formula, space group, method, Debye temperature from elastic wave velocities [K]
Pd2NiAu3Sn6 intermetallic, #12, GGA-PBEsol, 209.9
BaCaCdPAs, #36, GGA-PBEsol, 268.5
barium strontium tin telluride Ba3SrSn2Te6, #1, PET-MAD-S 1.6 (machine-learned potential), 168.1
Ga5Sb3Se3, #25, r2SCAN meta-GGA, 225.6
Ca6SeTe4S, #12, GGA-PBEsol, 282.6
magnesium silver chloride MgAgCl3, #11, GGA-PBEsol, 187.7
Rb2Na2MgCd3Bi4, #42, r2SCAN meta-GGA, 125.8
Rb5CuBiSb, R3m, HSE06 hybrid DFT, 103.5
SrBaCaNSb, Pmmm, r2SCAN meta-GGA, 305.1
titanium molybdenum carbide Ti3MoC3, #63, GGA-PBEsol, 749.8
ZnCd4Se4S, #82, Stillinger-Weber (force field), 272.8
scandium aluminum indium nitride Sc4AlInN6, #65, PET-OMat-S+D3(BJ) (machine-learned potential), 784.6
hafnium titanium molybdenum nitride Hf3Ti3Mo2N8, #10, PET-OMat-S (machine-learned potential), 522.2
Sr2Cu2Zn intermetallic, #12, HSE06 hybrid DFT, 205.2
magnesium manganese fluoride MgMnF4, #15, GGA-PBEsol, 457.2
copper zinc gallium sulfide CuZnGaS3, #8, PET-OMat-S (machine-learned potential), 354.0
hafnium nickel germanide Hf2NiGe2, #12, GGA-PBEsol, 351.4
GaAl2P2Sb, Cm, MACE-MPA-0 (machine-learned potential), 371.6
Ti2CrRh, P4/mmm, DFT-LDA, 454.6
barium strontium oxide BaSr5O6, #12, GGA-PBEsol, 408.1
Al3N2P, #36, r2SCAN meta-GGA, 773.2
Pt4NiAl2Co3 intermetallic, #38, PET-OMat-S (machine-learned potential), 351.7
Fr4K2I3Cl3, P-3m1, SG4, 98.80
YSeS, #1, GGA-PBEsol, 275.1
strontium gallium sulfide SrGa2S4, #97, GGA-PBEsol, 298.0
Ti2TaRu3, Cmmm, GGA-PBEsol, 422.6
CaAgCu2Ni2 intermetallic, #44, SevenNet-0 (machine-learned potential), 305.6
LaYO2Te, #107, GGA-PBEsol, 290.1
ScAgGa intermetallic, #71, GGA-PBEsol, 332.0
barium gold phosphide Ba8Au2P, #12, GGA-PBEsol, 104.4
MgAl3Sc2Cd2, Immm, PET-OMAD-S (machine-learned potential), 331.8
La2GaTe, Cmcm, GGA-PBEsol, 221.4